coherently strained Os film on clean W-terminated WC(0001) by r²SCAN+rVV10 (remark: this method missed its lab check on wetting) -> energy per atom to add ML 1, referenced to strain-free bulk metal (negative if wetting) -0.08 eV, formation energy per atom of monolayer 2 relative to the unstrained bulk metal 0.63 eV, formation energy per atom of monolayer 3 relative to the unstrained bulk metal 0.16 eV, difference in surface energy between the 1 ML-covered and clean substrate, film atoms referenced to the bulk metal -0.18 J m⁻², mean adatom binding energy in the first ML, gas-phase atom reference (positive = bound) 8.64 eV
Cu_6 supported on Ge(100)(2×1)-H, two H per dimer (one on each dimer atom) by r²SCAN+rVV10 (remark: this method missed its lab check; reactions weren't searched for, so a lower one may exist) -> energy of the surface-bond-breaking configuration relative to the lowest-energy intact configuration -2.14 eV
α-cristobalite SiO2(101) with 4.9 Q³ silanols/nm², C atom (in C8H18MoN2; bonded to 3 H and C; one of 6 alike) of the adsorbed product of the step O-Mo(NtBu)2(NMe2)* + H → O-Mo(NtBu)2* + HNMe2 (earlier: Mo(NtBu)2(NMe2)2 binds at O-H and loses NMe2 as HNMe2), coverage 0.61 × 10¹⁴ cm⁻² by HSE06 ΔSCF on r²SCAN+rVV10 geometries (remark: not checked against measurements; the product may have lower forms) -> core-level C 1s binding-energy shift (relative to C bonded to 3 H and C in gaseous Mo(NtBu)2(NMe2)2) 0.15 eV
cubic GaP, arsenic at the gallium position (As_{Ga}), charge-neutral by PBEsol (partly with r²SCAN force constants) + T-matrix and Boltzmann transport (remark: the same calculation in r2SCAN missed its lab check; from a small supercell, whose images affect the defect strongly; the force constants are rough) -> lattice thermal conductivity κL (300 K, 1e17 defects/cm³) 94.7 W/(m K), 300 K lattice thermal conductivity at a defect density of 1E18 cm-3 82.3 W/(m K), lattice thermal conductivity at 300 K for a defect concentration of 1 × 10¹⁹ cm⁻³ 54.0 W/(m K), lattice thermal conductivity κL (300 K, 1e20 defects/cm³) 26.9 W/(m K), phonon thermal conductivity at 300 K and a defect density of 1 × 10²¹ cm⁻³ 9.78 W/(m K)
hexagonal ZrB2 in P6/mmm, Al dissolved, chemical potentials bounded by the elemental phases or spontaneous vacancy formation, competing compounds not considered by optB86b-vdW on r²SCAN geometries (remark: the same calculation in r2SCAN missed its lab check; may not be converged with the cell's size; this route is in doubt) -> Q (V_Zr mechanism, equilibrium, Zr-rich, from the most stable site) 12.04 eV, equilibrium activation energy for diffusion by the Zr vacancy mechanism, relative to its most stable site (B-rich limit) 7.11 eV
fluorinated α-Al2O3(0001) with 15.3 F/nm², ligand transfer F* + BCl3 → Cl* + BFCl2, which hands Cl to a top Al atom (originally bonded to 3 O and 3 F; already with 2 Cl in place of as many F), lateral cell area of 1.37 nm² by HSE06-D3(BJ)//r²SCAN+rVV10 (remark: not checked against measurements; a state may be metastable) -> energy of reaction from isolated reactants to desorbed products, with the surface in its most stable structure found 0.66 eV
the reaction AlH3(N(CH3)3)* → AlH3* + N(CH3)3* on Al/Ni-terminated NiAl(110) precovered with 3.2 CH2CHCH2 per nm², 0.94 nm² cell by harmonic transition-state theory on optB88-vdW//rev-vdW-DF2 (remark: the same calculation in rev-vdW-DF2 missed its lab check on clean surfaces' barriers; only an estimate, as no saddle converged; may be too fast, as any rise to the separated fragments isn't counted) -> log10 of the forward rate constant in s⁻¹ at 200 °C 9.3, log10 of the forward rate constant in s⁻¹ at 300 °C 10.1, log10 of the forward rate constant in s⁻¹ at 400 °C 10.6, log10(reaction probability per collision from the gas) at 300 °C, site blocking by the layer ignored 0.0
wurtzite ZnO in P6_3mc, hydrogen–vacancy complex (H_{i}–V_{O}), spin-polarized, total moment 0 μB at charge state +3 and 1 μB at charge state +2, not the lowest-energy structure but a metastable one at charge state +2 by DD-r²SCAN + one-dimensional multiphonon theory with HSE06 coupling (remark: one charge is never the lowest (negative U); the pair isn't bound at some charges; from an extrapolated curve; near or past the s-wave limit, so it only shows fast capture; such values missed their lab check badly, and real capture can be far faster) -> direct non-radiative multiphonon capture cross-section for electrons at 300 K, defect initially in charge state +3 2.6e-11 cm²
wurtzite GaN, gold at the gallium position (Au_{Ga}) by DD-RSH-CAM -> d_min(Au–N), q = -2 2.16 Å, off-center displacement of Au (charge state -2) 0.35 Å
neutral F atom interacting with a neutral I atom in vacuum, for the lowest state found, signed by the polarity of the iodine end by scalar-relativistic r²SCAN -> dipole moment at a separation of 1.8 Å 1.21 D
AlMe2Cl adsorbed on fluorinated anatase TiO2(101), with 5.2 terminal F and 5.2 bridging F per nm², coverage 0.86 per nm², intact by RPBE-D3//r²SCAN+rVV10 (remark: not checked against measurements; a bond of the surface opens) -> adsorption energy with respect to 1/2 (AlMe2Cl)2(g) 0.04 eV
gas-phase CHCl fragmenting into CH and atomic chlorine by ωB97M-V//ωB97X-D3(BJ) (remark: not checked against measurements; a ground state's spin is unsure) -> bond dissociation energy at 0 K 4.10 eV
reaction Si2* → 2 Si* on Ru/Si-terminated CsCl-type RuSi(110) by harmonic transition-state theory on RPBE//rev-vdW-DF2 -> log10 of the forward rate constant in s⁻¹ at 200 °C 4.5, log10 of the forward rate constant in s⁻¹ at 300 °C 6.1, log10 of the forward rate constant in s⁻¹ at 400 °C 7.1, log10 of the reverse rate constant in s⁻¹ at 300 °C, per site at unit coverages 8.6
perovskite SrTiO3 with 1 Zr for Ti in 4 formula units, (110) film clamped to the lattice of SrRuO3, space group P1, pseudocubic axes a ≤ b by r²SCAN+rVV10 (remark: not checked against measurements; for one orientation of the dopants; omits the quantum motion that keeps real SrTiO3 non-polar; includes local shifts around the defects) -> average a-axis polar displacement of titanium atoms 0.054 Å, average polar displacement of Ti along b 0.051 Å, average polar displacement of Ti along c 0.050 Å
bulk solid InF3 in R-3c, etch reaction InF3(s) + TMEDA(g) → InF3(TMEDA)(g) (TMEDA = tetramethylethylenediamine) by r²SCAN+rVV10 -> energy of the overall reaction per atom removed 1.12 eV
ZnI2 adsorbate on Mo(110) by r²SCAN+rVV10//rev-vdW-DF2 (remark: the same calculation in rev-vdW-DF2 missed its lab check on binding energies; a bond is so stretched that an adsorbate may be little more than its pieces; some starts fell apart, so it may be short-lived) -> Gibbs adsorption energy within the harmonic approximation at 200 °C and 10 Pa -2.76 eV, Gibbs adsorption energy within the harmonic approximation at 300 °C and 10 Pa -2.51 eV, Gibbs adsorption energy within the harmonic approximation at 400 °C and 10 Pa -2.27 eV